Computed values

SnBiSbS4, nanosheet | PBE (remark: doubtful: it includes the strain energy of another functional's geometry) | enthalpy of formation: -0.32 eV per atom
B1 CrN | PBEsol (remark: not the ground state) | enthalpy of formation: -0.46 eV per atom [measured: formation enthalpy = -123.1 kJ/mol (298 K)]
YHO2 (space group #11) | r2SCAN | enthalpy of formation: -2.91 eV per atom
HfVCN (space group P4/mmm) | PBE (remark: doubtful: it includes the strain energy of another functional's geometry) | enthalpy of formation: -0.85 eV per atom
Hf2Ti2CN (space group #119), superlattice with 1/1 periodicity | PBE (remark: doubtful: it includes the strain energy of another functional's geometry) | enthalpy of formation: -0.92 eV per atom
ordered PdGe0.5Si0.5 (space group #26) | WC | enthalpy of formation: -0.50 eV per atom
LaYSc2O6 (space group P-6m2), 2 + 2 superlattice | LDA (remark: doubtful: it includes the strain energy of another functional's geometry) | enthalpy of formation: -3.86 eV per atom
Hg4Se2TeS (space group #156), superlattice with 1/1 periodicity | PBE | enthalpy of formation: -0.15 eV per atom
NbTiGe2 (space group #47) | PBE (remark: doubtful: it includes the strain energy of another functional's geometry) | enthalpy of formation: -0.35 eV per atom
PdPtGe2 (space group P21/c), 2 + 2 superlattice | MS2 (remark: doubtful: it includes the strain energy of another functional's geometry) | enthalpy of formation: -0.50 eV per atom
Ag2AlInTe4 (space group #17), superlattice with 2/2 periodicity | MACE-MPA-0 (machine-learned potential) | enthalpy of formation: -0.35 eV per atom
ZrNbCN (space group P4/mmm), 3 + 3 superlattice | PET-OMAD-S (machine-learned potential) | enthalpy of formation: -1.18 eV per atom
MgInH3 (space group Pm-3m) | MACE-MPA-0 (machine-learned potential) | enthalpy of formation: 0.05 eV per atom
ZnCdHg2S4 (space group #6), superlattice with 2/2 periodicity | PBEsol | enthalpy of formation: -0.42 eV per atom
MnFe3Pt2Co2 (space group Amm2) | SevenNet-0 (machine-learned potential) (remark: doubtful: it relaxed to a cell whose proportions differ from the given one's by over 8%) | enthalpy of formation: -0.08 eV per atom
Be2YNbSi2 (space group #164) | optB88-vdW (remark: doubtful: it includes the strain energy of another functional's geometry) | enthalpy of formation: -0.52 eV per atom
ZrCl4 (space group P2/c) | vdW-DF-cx | enthalpy of formation: -2.12 eV per atom [measured: formation enthalpy = -979.8 kJ/mol (monoclinic, 298 K)]
Li2BiSbS4 (space group #123), superlattice with 1/1 periodicity | r2SCAN | enthalpy of formation: -0.76 eV per atom
InAlSbAs (space group #160) | optB88-vdW (remark: doubtful: it includes the strain energy of another functional's geometry) | enthalpy of formation: -0.27 eV per atom
Ag2CuIn (space group #25) | MACE-MPA-0 (machine-learned potential) | enthalpy of formation: 0.07 eV per atom
BTaO4 (space group #141) | PBEsol | enthalpy of formation: -2.81 eV per atom
HfZrSeTe3 (space group #156), superlattice with 1/1 periodicity | LDA (remark: doubtful: it includes the strain energy of another functional's geometry) | enthalpy of formation: -0.97 eV per atom
SbNbC2 (space group P63mc) | r2SCAN+D3(BJ) | enthalpy of formation: 0.62 eV per atom
HfZrTi2Si4 (space group #2), superlattice with 2/2 periodicity | PBEsol | enthalpy of formation: -0.88 eV per atom